## In<sub>2</sub>PSb (P3m1)
PET-OMat-S (machine-learned potential) results
elastic constant C44: 16.45 GPa

## L12 Pt3Sn (Pm-3m)
DFT-PBEsol results
elastic constant C44: 79.35 GPa
Poisson's ratio (Hill average): 0.364
longitudinal speed of sound in a polycrystal: 4.224 km/s
transverse speed of sound in a polycrystal: 1.955 km/s
elastic Debye temperature: 259.8 K

## WV<sub>3</sub>As<sub>4</sub> (P-3m1)
PET-MAD-S 1.6 (machine-learned potential) results
elastic constant C44: 168.8 GPa

## PtGaAl (R-3m)
PET-OMat-S (machine-learned potential) results
elastic constant C44: 20.62 GPa

## TiTa<sub>2</sub>Co<sub>9</sub> (P4/mmm)
EAM (force field) results
elastic constant C44: 103.9 GPa
Poisson's ratio (Hill average): 0.336
longitudinal speed of sound in a polycrystal: 5.290 km/s
transverse speed of sound in a polycrystal: 2.630 km/s
elastic Debye temperature: 379.2 K

## Cu2STe (P3m1)
PET-OMAD-S (machine-learned potential) results
elastic constant C44: 11.68 GPa
Poisson's ratio (Hill average): 0.433
longitudinal speed of sound in a polycrystal: 3.874 km/s
transverse speed of sound in a polycrystal: 1.332 km/s
elastic Debye temperature: 165.6 K

## Zn<sub>2</sub>GeHfO<sub>6</sub> (R3)
MACE-MPA-0+D3(BJ) (machine-learned potential) results
elastic constant C44: 27.89 GPa
Poisson's ratio (Hill average): 0.364
longitudinal speed of sound in a polycrystal: 5.398 km/s
transverse speed of sound in a polycrystal: 2.497 km/s
elastic Debye temperature: 378.1 K

## Y2ScInN4 (R3m)
PET-OMat-S+D3(BJ) (machine-learned potential) results
elastic constant C44: 92.35 GPa

## rhombohedral graphite (C) (R-3m), started as C2/m
GFN1-xTB (tight binding) results
elastic constant C44: 1.08 GPa
energy relative to the R-3m (form 1) structure: -1.05 meV/atom
Poisson's ratio (Hill average): 0.246
measured: C (diamond, Fd-3m): Poisson's ratio = 0.07 (indenter)

## RuTiCN (P6<sub>3</sub>mc)
MACE-MPA-0 (machine-learned potential) results
elastic constant C44: 49.02 GPa
Poisson's ratio (Hill average): 0.330
longitudinal speed of sound in a polycrystal: 6.242 km/s
transverse speed of sound in a polycrystal: 3.145 km/s
elastic Debye temperature: 490.4 K

## Cd<sub>5</sub>ZnS<sub>5</sub>Se (P31m)
Stillinger-Weber (force field) results
elastic constant C44: 37.33 GPa
Poisson's ratio (Hill average): 0.243
longitudinal speed of sound in a polycrystal: 4.873 km/s
transverse speed of sound in a polycrystal: 2.841 km/s
elastic Debye temperature: 323.3 K

## Fe<sub>2</sub>Co<sub>4</sub>InSi (R-3m)
MACE-MPA-0 (machine-learned potential) results
elastic constant C44: 73.87 GPa
Poisson's ratio (Hill average): 0.316
longitudinal speed of sound in a polycrystal: 5.977 km/s
transverse speed of sound in a polycrystal: 3.100 km/s
elastic Debye temperature: 448.9 K